Computed values

DFT (PBEsol) gives Ge2N2O in Imm2 (-1% equibiaxial strain in (100)) an electron effective mass of 0.33 m₀.

HSE06+D3 gives C6HI2N3O6 in C2 (at 1.5 GPa) a calculated minimum direct band gap of 2.830 eV.

OFR2 predicts that MgIn2Se2Te2 in C2 (-3.6% equibiaxial strain in (001)) has an electron effective mass of 0.17 m₀.

DFT (PBEsol) gives Cr3Fe in Cmcm a magnetic moment per atom of 0.42 μB/atom.

PET-OMat-S (machine-learned potential) predicts that CaPd3B in Pm-3m has an atomic volume of 16.0 Å³/atom.

DFT (r2SCAN) predicts that BaSrPt2Pb6 in Amm2 (lattice parameters set to BaSrPt2Sn6 values) has a density of states within about 0.2 eV of the Fermi energy of 0.362 states/eV per atom.

mBEEF predicts that NbVI6 in P-31m has a magnetic moment per atom of 0.25 μB/atom.

SevenNet-l3i5 (machine-learned potential) gives anti-CdI2-type Ti2O in P-3m1 an atomic volume of 12.3 Å³/atom.